Calculated properties

Q: What does HSE06 hybrid DFT give for the Br_O defect in monoclinic HfO2 [P21/c, No. 14] (O site with 3 Hf ligands, mean bond length 2.08 Å, net spin moment 1 μB when the charge is +2 and 0 μB when it is +1) (remark: it has rearranged away from the named sites; one charge is never the lowest (negative U); the host also self-traps holes; from an extrapolated curve; such barriers missed their lab check, and real ones can be far lower)?
A: The classical capture barrier from the configuration-coordinate curves (hole capture at charge +1) is 0.06 eV and the Marcus capture barrier (hole capture at charge +1) is 0.08 eV.